[HSE06] wolframite-type scandium orthotantalate, V_Ta defect: (1−/0) thermodynamic transition level above the valence band edge = 2.23 eV, (1−/0) thermodynamic transition level below the conduction band edge = 3.59 eV, (2−/1−) thermodynamic transition level above the valence band edge = 2.46 eV, (2−/1−) thermodynamic transition level below the conduction band edge = 3.36 eV, (5−/2−) thermodynamic transition level above the valence band edge = 2.72 eV, (5−/2−) thermodynamic transition level below the conduction band edge = 3.10 eV
[r2SCAN] natrite (soda ash), (101)-oriented surface, outermost layer NaCO₂, subsurface O: occupied surface-state energy relative to the VBM = 0.54 eV, unoccupied surface-state position below the conduction band edge = 1.06 eV, scalar surface stress ½ Tr f (positive if tensile) = 0.5 N/m
[r2SCAN] DyFe₄Al₈ (101) surface (I4/mmm), outermost layer Al, subsurface Fe₂Al₂: work function φ = 4.3 eV
[r2SCAN] SrSiO₃ (strontium metasilicate) (P2₁2₁2₁), (010)-oriented surface, outermost layer O, subsurface O, from the bulk band edges: CBM depth below vacuum = 2.6 eV